Simulation summary

orthorhombic Ba<sub>2</sub>CuAl (Amm2) by DFT (r2SCAN) => Ba 5d projected DOS at the Fermi level (states/eV per Ba atom) 0.79, Cu 3d projected DOS at the Fermi level (states/eV per Cu atom) 0.080, Al 3p projected DOS at the Fermi level (states/eV per Al atom) 0.74
Nb2MoB2 (P4/mbm) by DFT (r2SCAN) => Nb 4d projected DOS at the Fermi level (states/eV per Nb atom) 0.28, Mo 4d projected DOS at the Fermi level (states/eV per Mo atom) 0.52, B 2p projected DOS at the Fermi level (states/eV per B atom) 0.082
CaYNi4P4 (P4/mmm) by DFT (r2SCAN) => Ca 3d projected DOS at the Fermi level (states/eV per Ca atom) 0.18, Y 4d projected DOS at the Fermi level (states/eV per Y atom) 0.29, Ni 3d projected DOS at the Fermi level (states/eV per Ni atom) 0.46, P 3p projected DOS at the Fermi level (states/eV per P atom) 0.23
BaYSe2 (R-3m) by r2SCAN+rVV10 => Ba 5d projected DOS at the Fermi level (states/eV per Ba atom) 0.55, Y 4d projected DOS at the Fermi level (states/eV per Y atom) 0.80, Se 4p projected DOS at the Fermi level (states/eV per Se atom) 0.057
tetragonal BaAgIn<sub>2</sub>Ga (I4mm) by DFT (r2SCAN) => Ba 5d projected DOS at the Fermi level (states/eV per Ba atom) 0.43, Ag 4d projected DOS at the Fermi level (states/eV per Ag atom) 0.054, In 5s projected DOS at the Fermi level (states/eV per In atom) 0.074, In 5p projected DOS at the Fermi level (states/eV per In atom) 0.34, Ga 4s projected DOS at the Fermi level (states/eV per Ga atom) 0.028, Ga 4p projected DOS at the Fermi level (states/eV per Ga atom) 0.36
orthorhombic BaCrS<sub>3</sub> (Pnma) by DFT (r2SCAN) => Ba 5d projected DOS at the Fermi level (states/eV per Ba atom) 0.037, Cr 3d projected DOS at the Fermi level (states/eV per Cr atom) 0.41, S 3p projected DOS at the Fermi level (states/eV per S atom) 0.33
hexagonal YRh<sub>3</sub>B<sub>2</sub> (P6/mmm) by DFT (r2SCAN) => Y 4d projected DOS at the Fermi level (states/eV per Y atom) 0.30, Rh 4d projected DOS at the Fermi level (states/eV per Rh atom) 0.39, B 2p projected DOS at the Fermi level (states/eV per B atom) 0.21
orthorhombic Y<sub>2</sub>Ga<sub>3</sub>Sn<sub>3</sub> (Pmmm) by DFT (r2SCAN) => Y 4d projected DOS at the Fermi level (states/eV per Y atom) 0.44, Ga 4s projected DOS at the Fermi level (states/eV per Ga atom) 0.095, Ga 4p projected DOS at the Fermi level (states/eV per Ga atom) 0.28, Sn 5s projected DOS at the Fermi level (states/eV per Sn atom) 0.076, Sn 5p projected DOS at the Fermi level (states/eV per Sn atom) 0.33
tetragonal ScPdSn<sub>2</sub> (I4/mmm) by DFT (r2SCAN) => Sc 3d projected DOS at the Fermi level (states/eV per Sc atom) 0.74, Pd 4d projected DOS at the Fermi level (states/eV per Pd atom) 0.24, Sn 5s projected DOS at the Fermi level (states/eV per Sn atom) 0.081, Sn 5p projected DOS at the Fermi level (states/eV per Sn atom) 0.38
orthorhombic Cr<sub>5</sub>Co<sub>6</sub>Ru (Cmmm) by DFT (r2SCAN) => Cr 3d projected DOS at the Fermi level (states/eV per Cr atom) 0.79, Co 3d projected DOS at the Fermi level (states/eV per Co atom) 0.24, Ru 4d projected DOS at the Fermi level (states/eV per Ru atom) 0.57
tetragonal W<sub>2</sub>Rh<sub>9</sub>Pt (P4/mmm) by DFT (r2SCAN) => W 5d projected DOS at the Fermi level (states/eV per W atom) 0.44, Rh 4d projected DOS at the Fermi level (states/eV per Rh atom) 0.77, Pt 5d projected DOS at the Fermi level (states/eV per Pt atom) 0.95
tetragonal Y<sub>2</sub>MgCo<sub>2</sub> (P4/mbm) by DFT (r2SCAN) => Y 4d projected DOS at the Fermi level (states/eV per Y atom) 0.64, Co 3d projected DOS at the Fermi level (states/eV per Co atom) 0.60
La2CuAu3 (Pmm2) by DFT (r2SCAN) => La 5d projected DOS at the Fermi level (states/eV per La atom) 1.06, La 4f projected DOS at the Fermi level (states/eV per La atom) 0.14, Cu 3d projected DOS at the Fermi level (states/eV per Cu atom) 0.068, Au 5d projected DOS at the Fermi level (states/eV per Au atom) 0.057
Hf2AuIn (P4/mmm) by DFT (r2SCAN) => Hf 5d projected DOS at the Fermi level (states/eV per Hf atom) 1.01, Au 5d projected DOS at the Fermi level (states/eV per Au atom) 0.13, In 5s projected DOS at the Fermi level (states/eV per In atom) 0.015, In 5p projected DOS at the Fermi level (states/eV per In atom) 0.18
tetragonal Pt<sub>5</sub>Ag<sub>2</sub>Zn (I4/mmm) by DFT (r2SCAN) => Pt 5d projected DOS at the Fermi level (states/eV per Pt atom) 1.04, Ag 4d projected DOS at the Fermi level (states/eV per Ag atom) 0.12, Zn 3d projected DOS at the Fermi level (states/eV per Zn atom) 0.011
trigonal LaScPd<sub>2</sub>Ge<sub>2</sub> (P-3m1) by DFT (r2SCAN) => La 5d projected DOS at the Fermi level (states/eV per La atom) 0.50, La 4f projected DOS at the Fermi level (states/eV per La atom) 0.072, Sc 3d projected DOS at the Fermi level (states/eV per Sc atom) 0.34, Pd 4d projected DOS at the Fermi level (states/eV per Pd atom) 0.19, Ge 4s projected DOS at the Fermi level (states/eV per Ge atom) 0.011, Ge 4p projected DOS at the Fermi level (states/eV per Ge atom) 0.35